First-principles data

Calculations on I4/mmm WSi$_2$(110) on top of P6$_3$/mcm Zr$_5$Si$_3$(0001) with r²SCAN+rVV10 yield a work of separation of 3.99 J/m², a shortest distance across of 2.38 Å and a contact potential of 1.24 eV.
With r²SCAN+rVV10, we obtain for P4/nmm PbBrF(001) on top of R$\bar{3}$m Al$_4$C$_3$(0001) a work of separation of 0.289 J/m², a shortest distance across of 3.10 Å and an interface dipole of 0.0146 eV.
Calculations on I41/amd MoB(001) on Fm-3m Cu(111) with r²SCAN+rVV10 yield a work of separation of 3.91 J/m², a shortest distance across of 2.10 Å and a contact potential of -0.238 eV.
With r²SCAN+rVV10, we obtain for F$\bar{4}$3m InP(110) on top of Ia$\bar{3}$ La$_2$O$_3$(110) a work of separation of 1.24 J/m², a shortest distance across of 2.14 Å and an interface dipole of 2.89 eV.
Calculations on P2$_1$ HfZrO$_4$(001) [ferroelectric hafnia (100)] on top of R$\bar{3}$m BaTiF$_6$(10$\bar{1}$0) with r²SCAN+rVV10 yield a work of separation of 0.973 J/m², a shortest distance across of 1.92 Å and an interface dipole of 0.890 eV.
Calculations on P6$_3$/mmc CaIn$_2$P$_2$(0001) on top of F$\bar{4}$3m InP(111)B, fit 2 with r²SCAN+rVV10 yield a work of separation of 1.74 J/m², a shortest distance across of 2.49 Å and an interface dipole of -1.22 eV.
Calculations on Cmcm Pd$_3$S(110) on top of Fm$\bar{3}$m Cu(111), fit 2 with r²SCAN+rVV10 yield a work of separation of 2.52 J/m², a shortest distance across of 2.41 Å and a contact potential of 0.122 eV.
Calculations on Fm$\bar{3}$m MgO(100) on top of P$\bar{3}$m1 MgI$_2$(0001) with r²SCAN+rVV10 yield a work of separation of 0.251 J/m², a shortest distance across of 3.49 Å and an interface dipole of 0.292 eV.
With r²SCAN+rVV10, we obtain for P4$_1$2$_1$2 TeO$_2$(110) on top of I4/mmm Ca$_4$P$_2$O(101) a work of separation of 1.85 J/m², a shortest distance across of 2.20 Å and an interface dipole of 0.976 eV.
With r²SCAN+rVV10, we obtain for Cmc21 Sr2Nb2O7(010) on F-43m ZnSe(110) a work of separation of 0.804 J/m², a shortest distance across of 2.08 Å and an interface dipole of -1.47 eV.
Calculations on Fm$\bar{3}$m Rh(100) on top of Pm$\bar{3}$m ZrRh$_3$(100), fit 2 with r²SCAN+rVV10 yield a work of separation of 6.02 J/m², a shortest distance across of 2.77 Å and a contact potential of 0.653 eV.
With r²SCAN+rVV10, we obtain for Fm$\bar{3}$m Au(110) on top of Pnma YScO$_3$(001) (remark: this method failed a lab check: work of separation) a work of separation of 1.17 J/m².
With r²SCAN+rVV10, we obtain for P6422 TaSi2(10-10) on Pm-3m Ca3SnO(110) (remark: this method failed a lab check: work of separation) a work of separation of 2.11 J/m².
Calculations on Fm-3m NiSi2(111) on C2/m Y2Si2O7(110) with r²SCAN+rVV10 (remark: this method failed a lab check: work of separation) yield a work of separation of 0.993 J/m².
With r²SCAN+rVV10, we obtain for P42/mnm MgF2(110) on R-3m Bi2GeTe4(0001) a work of separation of 0.215 J/m², a shortest distance across of 2.95 Å and an interface dipole of -0.0442 eV.
Calculations on Pm$\bar{3}$m SrMg(100) on top of Pm$\bar{3}$m Ti$_3$InN(100) with r²SCAN+rVV10 yield a work of separation of 1.96 J/m², a shortest distance across of 2.10 Å and a contact potential of -0.214 eV.
With r²SCAN+rVV10, we obtain for Pm$\bar{3}$m CoAl(110) on top of P4/nmm ThOTe(001) (remark: this method failed a lab check: work of separation) a work of separation of 1.18 J/m².
With r²SCAN+rVV10, we obtain for Pm-3m ZrIr3(100) on Pnma HfSi(001) a work of separation of 5.31 J/m², a shortest distance across of 2.29 Å and a contact potential of 1.30 eV.
With r²SCAN+rVV10, we obtain for P-3m1 PtSe2(0001) on Fd-3m LaRh2(111) a work of separation of 1.63 J/m², a shortest distance across of 2.31 Å and a contact potential of 1.91 eV.
With r²SCAN+rVV10, we obtain for P6/mmm BaAg$_5$(10$\bar{1}$0) on top of I4/mmm MoSi$_2$(101) a work of separation of 1.98 J/m², a shortest distance across of 2.48 Å and a contact potential of -0.966 eV.
Calculations on Cmcm ScGe(001) on top of Cmcm Ta$_3$N$_5$(001) with r²SCAN+rVV10 (remark: this method failed a lab check: work of separation) yield a work of separation of 2.73 J/m².
With r²SCAN+rVV10, we obtain for Fm-3m LuN(100) on P42/mnm TiO2(100) a work of separation of 0.708 J/m², a shortest distance across of 2.37 Å and an interface dipole of -1.43 eV.
With r²SCAN+rVV10, we obtain for Pm$\bar{3}$m TmMg(100) on top of C2/m NbSb$_2$(20$\bar{1}$) a work of separation of 2.72 J/m², a shortest distance across of 2.91 Å and a contact potential of -1.69 eV.
Calculations on P4/mbm Hf$_3$Si$_2$(110) on top of F$\bar{4}$3m AlSb(110) with r²SCAN+rVV10 (remark: this method failed a lab check: work of separation) yield a work of separation of 2.41 J/m².
With r²SCAN+rVV10, we obtain for P4$_2$/mnm CoF$_2$(100) on top of Pnma CaSnO$_3$(100), fit 2 a work of separation of 1.91 J/m², a shortest distance across of 1.87 Å and an interface dipole of 0.423 eV.
With r²SCAN+rVV10, we obtain for P4/nmm LaCuOSe(102) on top of Pnma Sb$_2$Se$_3$(100) a work of separation of 0.539 J/m², a shortest distance across of 2.69 Å and an interface dipole of -0.0845 eV.
Calculations on P6$_3$/mmc GaSe(0001) on top of P312 SrGeTeO$_6$(0001) with r²SCAN+rVV10 yield a work of separation of 0.289 J/m², a shortest distance across of 3.16 Å and an interface dipole of 0.513 eV.
Calculations on a Re(0001) coating on Nb$_2$C(0001) (anti-CdI2 structure) with r²SCAN+rVV10 yield a work of separation of 5.50 J/m², a work of adhesion (at most twice the metal's surface energy) of 5.50 J/m², a contact angle of 44.5 degrees and a spacing of 2.37 Å.
With r²SCAN+rVV10, we obtain for Fddd Ag2SO4(011) on Fd-3m Ge(110) a work of separation of 1.16 J/m², a shortest distance across of 1.93 Å and an interface dipole of 0.0786 eV.
Calculations on a Tl(0001) coating on YPO$_4$(100) (zircon structure) with r²SCAN+rVV10 (remark: this method failed a lab check: a work of adhesion's change between two substrates) yield a work of separation of 0.490 J/m², a work of adhesion (at most twice the metal's surface energy) of 0.487 J/m² and a contact angle of 87.8 degrees.
Calculations on Pm-3m SrZrO3(100) on P4/nmm Bi2OS2(001) with r²SCAN+rVV10 yield a work of separation of 1.00 J/m², a shortest distance across of 2.84 Å and an interface dipole of -0.269 eV.
Calculations on Imma SiB$_3$(110) on top of P$\bar{4}$m2 AlGaAs$_2$(100) [zincblende (110)] with r²SCAN+rVV10 yield a work of separation of 1.81 J/m², a shortest distance across of 2.11 Å and an interface dipole of -0.804 eV.